Q: What does HSE06 give for nitrogen replacing oxygen complexed with silver replacing zinc (NO–AgZn) in wurtzite ZnO (charge +3, spin 1/2, about Cs symmetry, nucleus: Ag with 2 O at 2.00 Å and 1 N at 2.04 Å, part of the defect, 2.04 Å from the atom with the most spin) (remark: transition-metal guests' couplings missed their lab check; the orbital term is left out, and may be large)?
A: The principal ¹⁰⁷Ag hyperfine value (smallest in size) is 2.61 MHz, the principal ¹⁰⁷Ag hyperfine value (middle in size) is -10.3 MHz, the principal ¹⁰⁷Ag hyperfine value (largest in size) is -22.9 MHz and the core-polarization part of the isotropic ¹⁰⁷Ag hyperfine coupling is -3.93 MHz.